Calculated properties

AuPt2Sc5 in #55 / r²SCAN / density of states at the Fermi level with spin-orbit coupling 0.89 per eV per atom
Ca3Au4Sn2 in C2/m / r²SCAN / average Bader charge of Ca 1.44 e / average Bader charge of Au -1.08 e / average Bader charge of Sn 0.00 e
Bi2CoRhTi2 in #6 / HSE06 / computed VBM–CBM gap 0.94 eV
CuPd6Pt2 in #12 / r²SCAN / plasma frequency 5.40 eV / rms Fermi velocity ⟨v_F²⟩^(1/2) 3.65 ×10⁵ m/s / λ × ρ0 7.39 ×10⁻¹⁶ Ω m² / ωp,min 4.78 eV / maximum Drude plasma frequency 5.98 eV / ρλ product along the best axis 6.53 ×10⁻¹⁶ Ω m²
GaMnZr2 in #123 / r²SCAN / principal EFG component Vzz at the Zr site 1.28 ×10²¹ V/m² / EFG asymmetry parameter η at the Zr site 0.00 / abs(CQ) for Zr 5.45 MHz / highest nuclear quadrupole resonance frequency of zirconium 1.64 MHz / principal EFG component Vzz at the Mn site -1.30 ×10²¹ V/m² / EFG asymmetry parameter η at the Mn site 0.00
CdO6PuRh in #163 / r²SCAN+U / Pu 5f electron count per atom (filled states) 4.7 / DOS-weighted average of E − E_VBM over occupied Pu 5f states -2.69 eV / O 2p electron count per atom (filled states) 4.6 / DOS-weighted average of E − E_VBM over occupied O 2p states -3.58 eV
TlNBr in P21/c / r²SCAN+rVV10 shifted to the HSE06 gap / long-wavelength limit of the optical refractive index n∞ 1.94 / ion-clamped dielectric constant 3.77 / n at 589 nm 2.02 / optical anisotropy Δn in the long-wavelength limit 0.152 / Δn at 589 nm 0.182 / Abbe number Vd 16
AsIrSe in #198 / r²SCAN / single-crystal elastic constant C11 360 GPa / single-crystal elastic constant C12 71.3 GPa / single-crystal elastic constant C44 92.7 GPa
CuO8P2Ti in #1 / r²SCAN+U / E_VBM − E_VBM(opposite spin) 0.37 eV / fully spin-polarised energy range at the bottom of the conduction band 1.55 eV
Mg5Rh6Y in #65 / r²SCAN / ε2^inter(0.5 eV) 69 / ε2^inter(0.75 eV) 41 / ε2^inter(1 eV) 24 / ε2^inter(1.25 eV) 14 / ε2^inter(1.5 eV) 13 / ε2^inter(2 eV) 15
Ag4Sc11Zn9 in #65 / r²SCAN / bulk resistivity times mean free path along the axis where the product is largest 23.1 ×10⁻¹⁶ Ω m²
Bi2F8Ni in #12 / r²SCAN+U+rVV10 / hole effective mass along [010] 2.8 m₀ / effective hole mass 21° away from the [101] direction 16 m₀ / effective hole mass 23° away from the [10−1] direction 25 m₀